Relaxed structures from a DFT study of the aqueous cleavage of the Ge-Ge bond of Ge(GeH3)3-GeH3 (a cluster model of germanium) by NH2O⁻; 3 further explicit waters

They can include metastable forms and fragments. Learned potentials proposed many of the starting structures.

The reactants' complex (5 Ge, 20 H, 1 N and 4 O atoms, charge -1, singlet), relaxed in B3LYP-D4 in a continuum of water:
30
pbc="F F F"
Ge 0.987 -0.687 1.995
Ge -1.096 0.379 1.297
Ge -2.452 0.742 3.296
Ge -0.647 2.565 0.311
Ge -2.394 -1.045 -0.199
O 0.948 -0.302 -1.868
N 2.167 0.441 -1.887
O -0.908 0.919 -3.16
O 1.389 -2.758 -1.266
O 3.985 -1.508 -1.295
H 2.19 -0.182 1.175
H 1.266 -0.384 3.484
H 0.902 -2.222 1.838
H -2.767 -0.594 4.007
H -3.797 1.419 2.95
H -1.712 1.651 4.303
H -1.727 2.928 -0.733
H 0.728 2.619 -0.385
H -0.662 3.658 1.404
H -3.459 -0.208 -0.94
H -3.135 -2.116 0.635
H -1.533 -1.774 -1.245
H 2.063 1.221 -1.226
H 2.245 0.888 -2.808
H -1.407 1.44 -2.514
H -0.179 0.445 -2.615
H 1.201 -1.768 -1.488
H 1.09 -2.872 -0.352
H 3.42 -0.702 -1.517
H 3.294 -2.193 -1.198

The products' complex (5 Ge, 20 H, 1 N and 4 O atoms, charge -1, singlet), relaxed in B3LYP-D4 in a continuum of water:
30
pbc="F F F"
Ge -1.004 1.35 -2.041
Ge -1.531 -0.086 -0.136
Ge -1.17 -2.501 -0.305
Ge -2.455 0.905 1.902
Ge 2.642 -1.075 -1.78
O 0.452 0.277 0.52
N 0.925 -0.365 1.692
O 3.527 0.469 1.776
O -3.383 -0.288 -0.924
O 0.741 2.877 0.908
H -1.978 2.552 -2.09
H 0.429 1.922 -2.044
H -1.192 0.574 -3.367
H -1.184 -2.911 -1.796
H 0.149 -3.037 0.3
H -2.33 -3.266 0.379
H -1.43 1.167 3.031
H -3.106 2.266 1.559
H -3.574 0.016 2.498
H 3.092 0.352 -1.425
H 1.231 -1.047 -2.385
H 3.623 -1.666 -2.813
H 0.29 -0.137 2.467
H 0.841 -1.378 1.552
H 2.573 0.145 1.796
H 3.732 0.54 0.832
H 2.656 -1.954 -0.52
H -3.927 -0.854 -0.356
H 0.725 3.263 0.021
H 0.639 1.89 0.749

An intermediate (5 Ge, 20 H, 1 N and 4 O atoms, charge -1, singlet), relaxed in B3LYP-D4 in a continuum of water:
30
pbc="F F F"
Ge 1.562 -1.323 -0.83
Ge -0.598 -1.251 0.314
Ge -0.586 -0.918 2.738
Ge -2.082 -3.058 -0.404
Ge 2.619 1.698 2.006
O -1.37 0.306 -0.396
N -2.701 0.501 0.117
O -0.977 0.528 -3.142
O 1.219 2.286 -2.742
O 0.182 2.577 -0.232
H 2.504 -2.256 -0.043
H 2.199 0.072 -0.934
H 1.372 -1.9 -2.248
H 0.543 -1.748 3.377
H -0.377 0.572 3.068
H -1.931 -1.381 3.338
H -3.374 -3.101 0.436
H -1.357 -4.411 -0.254
H -2.459 -2.862 -1.887
H 2.754 1.947 3.587
H 2.611 0.102 2.145
H 4.203 1.78 1.746
H -2.692 1.446 0.514
H -3.298 0.553 -0.714
H -0.198 1.126 -3.12
H -1.187 0.406 -2.19
H 0.909 2.435 -1.811
H 1.997 1.716 -2.647
H 0.885 2.396 0.446
H -0.372 1.761 -0.238

A reactant or product on its own (4 Ge, 11 H, 1 N and 1 O atoms, singlet), relaxed in B3LYP-D4 in a continuum of water:
17
pbc="F F F"
N -0.629 -1.497 -1.969
O -0.796 -1.521 -0.537
Ge -0.03 -0.008 0.229
Ge -1.316 1.925 -0.547
Ge -0.31 -0.47 2.611
Ge 2.302 0.031 -0.513
H -0.197 -2.397 -2.198
H -1.58 -1.543 -2.349
H -0.825 3.193 0.18
H -1.146 2.135 -2.065
H -2.816 1.731 -0.241
H 0.451 -1.75 3.011
H 0.247 0.714 3.426
H -1.802 -0.651 2.959
H 2.442 0.664 -1.912
H 2.856 -1.408 -0.564
H 3.151 0.852 0.48
